Computed values

HSE06 run on Bi2CdO4 [I4_1/amd] finished: calculated minimum direct energy gap = 4.11 eV, calculated E_g^SOC = 4.00 eV, calculated direct band gap with SOC = 4.02 eV
r2SCAN run on LaIr2GeAs [P4/nmm] finished: Im ε_inter at ħω = 0.5 eV = 40, Im ε_inter at ħω = 0.75 eV = 28, Im ε_inter at ħω = 1 eV = 31, Im ε_inter at ħω = 1.25 eV = 26, Im ε_inter at ħω = 1.5 eV = 22, Im ε_inter at ħω = 2 eV = 15